DFT results

At the r²SCAN+U level, infinite-layer CaCuO$_{2}$ (temperature: 300) shows a four-phonon contribution to the total scattering rate of heat-carrying phonons at room temperature (BTE, r2SCAN+U) of 14.9 %, a r2SCAN+U BTE phonon MFP at 50% thermal conductivity accumulation at room temperature of 9.4 nm and a Δκ$_{lat}$/κ$_{lat}$ on full isotopic enrichment of every element (r2SCAN+U, 300 K) of 1.4 %.